With DD-PBE0 on HSE06 geometries, we obtain for a pair made of a substitutional Zn impurity at the Al site and a H interstitial in corundum (alumina) (charge +2, spin 1, about C1 symmetry, nucleus: Al with 6 O at 1.82 to 2.00 Å, 3.25 Å from the atom with the most spin) a ²⁷Al nuclear quadrupole coupling constant (NQCC) of -2.67 MHz and a Voronoi spin population of the atom of -0.009 electrons.